DFT results

hybrid DFT (HSE06) run on Ge vacancy near the interface of SiO2 on relaxed Si0.75Ge0.25(001), 7.9 angstroms inside the Si0.75Ge0.25 from interface 1, at a site with 1 Ge and 3 Si bonds (remark: one site in one model; this method missed its lab check) finished: Franck–Condon (vertical) charge transition level, 0 → -1, above the Si0.75Ge0.25 valence band edge = 0.69 eV, energy gained by relaxing the defect in charge state -1 from the geometry of charge state 0 = 0.31 eV, Franck–Condon (vertical) charge transition level, -1 → 0, above the Si0.75Ge0.25 valence band edge = 0.15 eV, energy gained by relaxing the defect in charge state 0 from the geometry of charge state -1 = 0.24 eV, mass-weighted displacement ΔQ between charge states 0 and -1 = 6.7 amu^½ Å